Formula	Space group	Functional	Result
NbW<sub>3</sub>Be<sub>8</sub>	P3m1	DFT-r2SCAN	permittivity at 633 nm (ε1) 2.6; permittivity at 633 nm (ε2) 28
K2Be2O3	P21/c	DFT-r2SCAN	electron mass (along b) 0.48 m_e; electron mass (at 3° from a) 0.49 m_e; electron mass (at 3° from the normal to the ab plane) 0.55 m_e
TlTe<sub>2</sub>O<sub>6</sub>	Fd-3m	DFT-r2SCAN	reflectance (450 nm) 6 %; reflectance (550 nm) 1 %; reflectance (633 nm) 13 %; reflectance (650 nm) 21 %
Li<sub>4</sub>Ge<sub>5</sub>O<sub>12</sub>	P-1	r²SCAN shifted to the HSE06 gap	refractive index at long wavelengths 1.78; electronic permittivity 3.16; refractive index at 589 nm 1.80; birefringence at long wavelengths 0.044; birefringence at 589 nm 0.046; Abbe number 55
La<sub>8</sub>Ir<sub>3</sub>Te<sub>4</sub>Se	R-3m	r²SCAN+rVV10	states at the Fermi level per eV per atom of its element (La 5d) 0.92; states at the Fermi level per eV per atom of its element (La 4f) 0.086; states at the Fermi level per eV per atom of its element (Ir 5d) 0.12; states at the Fermi level per eV per atom of its element (Te 5s) 0.011; states at the Fermi level per eV per atom of its element (Te 5p) 0.13; states at the Fermi level per eV per atom of its element (Se 4p) 0.096
Y4Rh2CuGa	P4/mmm	DFT-r2SCAN	volume 20.9 Å³ per atom
AgAlGeSe<sub>4</sub>	I-4	r²SCAN+rVV10	shear modulus 16.4 GPa; Young's modulus 43.0 GPa; Poisson ratio 0.31; density 4.88 g/cm³; hydrostatic bulk modulus 36.9 GPa; universal anisotropy index 1.6
GdMgNi<sub>4</sub>	F-43m	DFT-r2SCAN	unscreened plasma energy of free electrons 3.46 eV; lowest plasmon 8.69 eV; plasmonic quality −ε1/ε2 at 633 nm 0.55; sunlight absorbed by an opaque piece 38 %; daylight through a 10 nm film 29 %; mean interband ε2 from 800 to 2500 nm 49
Sr<sub>6</sub>Bi<sub>2</sub>PN	P2<sub>1</sub>/c	r²SCAN+rVV10	shear modulus 23.8 GPa; Young's modulus 59.8 GPa; Poisson ratio 0.25; density 5.07 g/cm³; hydrostatic bulk modulus 40.4 GPa; universal anisotropy index 0.17
ordered CoAs<sub>0.5</sub>P<sub>0.5</sub>	P2<sub>1</sub>/m	DFT-r2SCAN	bulk modulus 177 GPa
C10H14ClN5O4	P21/m	DFT-HSE06	theoretical least direct gap 4.02 eV; theoretical band gap with spin-orbit coupling 3.93 eV
NaSrP<sub>3</sub>O<sub>9</sub>	P-1	DFT-r2SCAN	hole mass (at 14° from b) 4.4 m_e; hole mass (at 6° from [101]) 10 m_e; hole mass (at 15° from [10−1]) 15 m_e